Calculated properties

Ag2CdGeTeSe3 (space group Cm) was studied in r2SCAN+rVV10, where its average self-force constant of Ag equals 54 N/m, its average self-force constant of Cd equals 73 N/m, its average self-force constant of Ge equals 182 N/m, its average self-force constant of Te equals 114 N/m and its average self-force constant of Se equals 120 N/m.
Within r2SCAN+U, fresnoite-type K<sub>2</sub>V<sub>3</sub>O<sub>8</sub> is found to have an average self-force constant of K of 29 N/m, an average self-force constant of V of 723 N/m and an average self-force constant of O of 254 N/m.
UOF<sub>4</sub> (space group #160) was studied in r2SCAN meta-GGA, where its average self-force constant of U equals 751 N/m, its average self-force constant of O equals 267 N/m and its average self-force constant of F equals 115 N/m.
Within r2SCAN meta-GGA, TbCr<sub>4</sub>Al<sub>8</sub> (space group #139) is found to have an average self-force constant of Tb of 106 N/m, an average self-force constant of Cr of 159 N/m and an average self-force constant of Al of 116 N/m.
alpha-ThC<sub>2</sub> (space group #15) was studied in r2SCAN meta-GGA, where its average self-force constant of Th equals 180 N/m and its average self-force constant of C equals 344 N/m.
Within r2SCAN meta-GGA, Zr<sub>3</sub>Al<sub>4</sub>C<sub>6</sub> (space group #166) is found to have an average self-force constant of Zr of 256 N/m, an average self-force constant of Al of 247 N/m and an average self-force constant of C of 247 N/m.
Within r2SCAN meta-GGA, NbFeAs (space group Pnma) is found to have an average self-force constant of Nb of 150 N/m, an average self-force constant of Fe of 126 N/m and an average self-force constant of As of 210 N/m.
Within r2SCAN+rVV10, Nb2PS10 (space group P21212) is found to have an average self-force constant of Nb of 383 N/m, an average self-force constant of P of 382 N/m and an average self-force constant of S of 181 N/m.
alpha-Ti<sub>2</sub>Se was studied in r2SCAN meta-GGA, where its average self-force constant of Ti equals 152 N/m and its average self-force constant of Se equals 192 N/m.
Na<sub>3</sub>Ga(HPO<sub>4</sub>)(PO<sub>4</sub>)(OH) (space group #12) was studied in r2SCAN meta-GGA, where its average self-force constant of Na equals 60 N/m, its average self-force constant of Ga equals 294 N/m, its average self-force constant of H equals 245 N/m, its average self-force constant of P equals 1032 N/m and its average self-force constant of O equals 365 N/m.
Within r2SCAN+U, 2H-AgFeO<sub>2</sub> (space group #194) is found to have an average self-force constant of Ag of 135 N/m, an average self-force constant of Fe of 226 N/m and an average self-force constant of O of 190 N/m.
Within r2SCAN meta-GGA, rhombohedral BaTiO<sub>3</sub> is found to have an average self-force constant of Ba of 135 N/m, an average self-force constant of Ti of 336 N/m and an average self-force constant of O of 168 N/m.
BaMoF<sub>6</sub> (space group #2) was studied in r2SCAN+U, where its average self-force constant of Ba equals 79 N/m, its average self-force constant of Mo equals 598 N/m and its average self-force constant of F equals 125 N/m.
Na<sub>4</sub>Mn<sub>2</sub>O<sub>5</sub> (space group #70) was studied in r2SCAN+U, where its average self-force constant of Na equals 77 N/m, its average self-force constant of Mn equals 325 N/m and its average self-force constant of O equals 173 N/m.
Rb<sub>2</sub>Ni<sub>2</sub>TeO<sub>6</sub> (space group #12) was studied in r2SCAN+U, where its average self-force constant of Rb equals 72 N/m, its average self-force constant of Ni equals 183 N/m, its average self-force constant of Te equals 694 N/m and its average self-force constant of O equals 199 N/m.
CdSnAsP (space group #9) was studied in r2SCAN+rVV10, where its average self-force constant of Cd equals 92 N/m, its average self-force constant of Sn equals 174 N/m, its average self-force constant of As equals 149 N/m and its average self-force constant of P equals 157 N/m.
TiO(SO<sub>4</sub>)·H<sub>2</sub>O (space group #19) was studied in r2SCAN meta-GGA, where its average self-force constant of Ti equals 406 N/m, its average self-force constant of H equals 265 N/m, its average self-force constant of S equals 1216 N/m and its average self-force constant of O equals 386 N/m.
Within r2SCAN meta-GGA, Mg<sub>2</sub>V<sub>2</sub>O<sub>7</sub> (space group #2) is found to have an average self-force constant of Mg of 144 N/m, an average self-force constant of V of 754 N/m and an average self-force constant of O of 259 N/m.
Within r2SCAN meta-GGA, BaSnO2 (space group P21/c) is found to have an average self-force constant of Ba of 77 N/m, an average self-force constant of Sn of 243 N/m and an average self-force constant of O of 123 N/m.
monoclinic AlNbO<sub>4</sub> was studied in r2SCAN meta-GGA, where its average self-force constant of Al equals 296 N/m, its average self-force constant of Nb equals 629 N/m and its average self-force constant of O equals 270 N/m.
MgSO<sub>4</sub> (space group #62) was studied in r2SCAN meta-GGA, where its average self-force constant of Mg equals 150 N/m, its average self-force constant of S equals 1294 N/m and its average self-force constant of O equals 390 N/m.
Within r2SCAN meta-GGA, distorted inverse spinel LiCuVO<sub>4</sub> is found to have an average self-force constant of Li of 44 N/m, an average self-force constant of Cu of 203 N/m, an average self-force constant of V of 727 N/m and an average self-force constant of O of 231 N/m.
Within r2SCAN+rVV10, Ba3GeO (space group Pnma) is found to have an average self-force constant of Ba of 61 N/m, an average self-force constant of Ge of 49 N/m and an average self-force constant of O of 58 N/m.
MgPd<sub>5</sub>P (space group #123) was studied in r2SCAN meta-GGA, where its average self-force constant of Mg equals 81 N/m, its average self-force constant of Pd equals 142 N/m and its average self-force constant of P equals 152 N/m.
CsBiNb2O7 (space group Pmc21) was studied in r2SCAN meta-GGA, where its average self-force constant of Cs equals 36 N/m, its average self-force constant of Bi equals 189 N/m, its average self-force constant of Nb equals 541 N/m and its average self-force constant of O equals 201 N/m.
Within r2SCAN meta-GGA, SbO<sub>2</sub>F (space group #15) is found to have an average self-force constant of Sb of 586 N/m, an average self-force constant of O of 263 N/m and an average self-force constant of F of 114 N/m.
MgMn<sub>2</sub>SnO<sub>6</sub> (space group #146) was studied in r2SCAN+U, where its average self-force constant of Mg equals 139 N/m, its average self-force constant of Mn equals 295 N/m, its average self-force constant of Sn equals 422 N/m and its average self-force constant of O equals 199 N/m.
Gd<sub>2</sub>Si<sub>2</sub>O<sub>7</sub> (space group #12) was studied in r2SCAN meta-GGA, where its average self-force constant of Gd equals 238 N/m, its average self-force constant of Si equals 711 N/m and its average self-force constant of O equals 291 N/m.
Within r2SCAN+rVV10, Mg2GeI6 (space group P-31m) is found to have an average self-force constant of Mg of 54 N/m, an average self-force constant of Ge of 60 N/m and an average self-force constant of I of 54 N/m.
MnAl<sub>2</sub>AsO<sub>8</sub> (space group #65) was studied in r2SCAN+U, where its average self-force constant of Mn equals 402 N/m, its average self-force constant of Al equals 258 N/m, its average self-force constant of As equals 423 N/m and its average self-force constant of O equals 271 N/m.
Within r2SCAN meta-GGA, Er<sub>2</sub>(C<sub>2</sub>O<sub>4</sub>)(HPO<sub>3</sub>)<sub>2</sub>·4H<sub>2</sub>O (space group #2) is found to have an average self-force constant of Er of 246 N/m, an average self-force constant of H of 248 N/m, an average self-force constant of C of 915 N/m, an average self-force constant of P of 986 N/m and an average self-force constant of O of 437 N/m.
NiSiTe (space group #29) was studied in r2SCAN meta-GGA, where its average self-force constant of Ni equals 165 N/m, its average self-force constant of Si equals 123 N/m and its average self-force constant of Te equals 157 N/m.